Within r2SCAN+rVV10, the rock-salt phase of Al0.67Sc0.33N containing 2.08 at.% Ti (cation basis) and 2.08 at.% C (anion basis) (unstressed, disorder represented by a single Al31Sc16TiCN47 quasirandom cell) is found to have a cell volume normalised by the number of cation sites of 18.79 Å³.
the Σ55 (756)[11-2] symmetric tilt grain boundary in bcc Nb was studied in RPBE (remark: the same calculation in r2SCAN missed its lab check), where its grain boundary energy equals 1.182 J m-2.
the 180° ferroelectric domain wall parallel to (010) in the polar orthorhombic (Pca2_1) phase of Zr0.929Ti0.071O2 (opposite tetragonal pattern on the two sides, polar layers in registry, local Pbca structure, one random alloy configuration, 168-site supercell) was studied in PBEsol on r2SCAN+rVV10 geometries (remark: not checked against measurements), where its wall energy equals -9 mJ/m² and its mean barrier for the wall to move one step, held flat (with oxygen crossing the cation plane) equals 188 mJ/m².
Within r2SCAN with HSE06 band edges, the point defect B_N in silicon carbodiimide nitride in Aea2 (Wyckoff 8b site, 1-fold coordinated by C, mean neighbour distance 1.21 Å) (remark: the carriers may be the host's own; a charge may not be stable; the host's gap may be too narrow) is found to have a transition level ε(-/2-) measured from the VBM of 4.91 eV and a transition level ε(-/2-) measured down from the CBM of 0.86 eV.
the reaction SiH2(SiH3)-SiH3 + NH2O⁻ (Si-Si cleavage, aqueous, Si cluster model) (extra explicit waters: 3, etchant: 1 M, mechanism: associative) was studied in r2SCAN-D4/SMD//B3LYP-D4 (remark: this method missed its lab check), where its G_rel of the product complex (25 °C, reference: infinitely separated reactants) equals -49.1 kJ/mol.
The reaction Hf(hfac)3* + F* + Hhfac(g) → Hf(hfac)4* + HF(g) at a top Hf atom (originally bonded to 6 F) on HfF4 in amorphous form (cell area 1.39 nm²) was studied in ωB97M-V//r2SCAN+rVV10 (remark: not checked against measurements; a state may be metastable; crowded by its periodic images; includes a rearrangement of the surface; one site of one small amorphous model), where its reaction energy of ligand uptake equals 0.35 eV.
SOCl2 on the Si(100)-(2×1):Cl surface, one Cl on every dimer atom (coverage 0.85 per nm², reacted: split into SCl2 (unbound) and O (on Si), 1 S-O bond opened) was studied in rev-vdW-DF2//r2SCAN+rVV10 (remark: not checked against measurements; other products may be lower), where its reactive adsorption energy relative to the gas-phase molecule (negative = exothermic) equals -2.28 eV.
Within DD-r2SCAN, the point defect Ti_i in monoclinic hafnium oxide (M_tot = 0 μ_B at q = +2, M_tot = 1 μ_B at q = +1) (remark: the spin is unsure; a lower electronic state was found; the host also self-traps holes; such values missed their lab check) is found to have an Eem for hole capture at q = +1 (vertical, if radiative) of 3.73 eV and a Franck-Condon photoionization energy for hole release from charge +2 of 5.49 eV.